Within WC, cubic double perovskite Ba2ZnWO6 (+2.4% [110] uniaxial strain, lateral dimensions fixed) (remark: doubtful) is found to have a conduction-band effective mass of 1.39 m_0.
Cd4Zn2S3Se3 (space group P3m1) was studied in PBE+D3, where its conduction-band effective mass equals 0.10 m_0.
Within PBE, Ba2Au3Sc3O8 (space group R32) is found to have a conduction-band effective mass of 0.63 m_0.
Within PBE, BaPbTi2O6 (space group Amm2) (remark: doubtful) is found to have a conduction-band effective mass of 0.81 m_0.
Within rev-vdW-DF2, ordered Sn0.5Ge0.5Se (space group Pmn21) (biaxial ε_∥ = +0.8%, (010) plane) is found to have a conduction-band effective mass of 0.29 m_0.
Within PBE+D3(BJ), AsCl5 (space group P21/c) is found to have a conduction-band effective mass of 1.13 m_0.
Ge4SSe2Te (space group Pm) was studied in GLLB-SC (remark: doubtful: the k-points may have missed a band edge, or a crossing of bands), where its conduction-band effective mass equals 0.29 m_0.
Within r2SCAN, Cs2Sn2Cl3Br3 (space group Pmmm) is found to have a conduction-band effective mass of 0.15 m_0.
HfGe3O8 (space group P2) was studied in PBEsol, where its conduction-band effective mass equals 0.33 m_0.
BaPbSn2O6 (space group P4/mmm) was studied in GLLB-SC, where its conduction-band effective mass equals 0.29 m_0.
Ba3HfSn2O9 (space group P4/mmm) was studied in mBJ, where its conduction-band effective mass equals 0.32 m_0.
Within LDA, H4ScNF4 (space group I4/mcm) (at 6 GPa) (remark: doubtful) is found to have a conduction-band effective mass of 0.56 m_0.
LiNbO3-type NiTiO3 was studied in r2SCAN, where its conduction-band effective mass equals 2.87 m_0.
La2LuAlO6 (space group P4/mmm) was studied in r2SCAN, where its conduction-band effective mass equals 0.64 m_0.
SnGe2SiO8 (space group Pmmm) was studied in PBEsol, where its conduction-band effective mass equals 0.22 m_0.
ordered MoS0.25Se1.75 (space group Cm) ([010] axis strained uniaxially by -0.8%) was studied in GFN1-xTB (tight binding) (remark: doubtful: it relaxed to a cell whose proportions differ from the given one's by over 8%), where its conduction-band effective mass equals 1.07 m_0.
WMo3S8 (space group Pmm2) (+2% biaxial strain in the (010) plane, other dimensions held) was studied in GFN1-xTB (tight binding) (remark: doubtful: it relaxed to a cell whose proportions differ from the given one's by over 8%), where its conduction-band effective mass equals 0.79 m_0.
Within rSCAN, LiGaAsCl (space group I212121) is found to have a conduction-band effective mass of 0.51 m_0.
Se (space group P3121) was studied in PBEsol+D3, where its conduction-band effective mass equals 0.08 m_0.
Within rSCAN, beta-Zn2V2O7 (space group C2/m) is found to have a conduction-band effective mass of 1.43 m_0.
Within RPBE, Pb2HfTiO6 (space group P4/mmm) (remark: doubtful) is found to have a conduction-band effective mass of 0.83 m_0.
ordered Mg0.2Zn0.8O (space group R3m) was studied in PBE, where its conduction-band effective mass equals 0.17 m_0.
Al2BN3 (space group P3m1) (external pressure of 4 GPa) was studied in PBEsol (remark: doubtful), where its conduction-band effective mass equals 0.56 m_0.
LiScCo4Se8 (space group F-43m) was studied in r2SCAN, where its conduction-band effective mass equals 0.74 m_0.